{"formula": "MgCdTeS", "sg": "Pm", "xc": "PBEsol", "computed Eg [eV]": 1.1}
{"formula": "nickel dioxide", "sg": "P6_3mc", "case": "(0001)-plane biaxial strain: -1.5%", "xc": "rVV10", "remark": "doubtful: it relaxed to a cell whose proportions differ from the given one's by over 8%", "computed Eg [eV]": 0.8}
{"formula": "Pd3Si", "sg": "Pm-3m", "case": "on the lattice of Ni3Si", "xc": "HISS", "computed Eg [eV]": 0.0}
{"formula": "CaGe4O9", "sg": "C2", "xc": "HSE06", "computed Eg [eV]": 5.2}
{"formula": "RbAlBr6", "sg": "P1", "xc": "HSE06", "computed Eg [eV]": 3.4}
{"formula": "theta-alumina", "case": "(001)-plane biaxial strain: +1%", "measured": "unstrained Al2O3 (θ, C2/m): band gap = 7.4 eV", "xc": "HSE06", "computed Eg [eV]": 6.4}
{"formula": "K4Pd2TeSe3", "sg": "Cm", "xc": "HSE06", "computed Eg [eV]": 1.4}
{"formula": "GaScIn2N4", "sg": "I4/mmm", "case": "pressure: 8 GPa", "xc": "HSE06", "computed Eg [eV]": 2.2}